DFT results

| Compound | Symmetry | Method | Refractive index at long wavelengths | Electronic permittivity | Refractive index at 589 nm | Birefringence at long wavelengths | Birefringence at 589 nm | Onset of direct absorption at 1 per μm [eV] |
|---|---|---|---|---|---|---|---|---|
| monoclinic Ba2TbWO6 | C2/m | r2SCAN+U shifted to the HSE06 gap | 2.19 | 4.79 | 2.30 | 0.017 | 0.090 | 2.57 |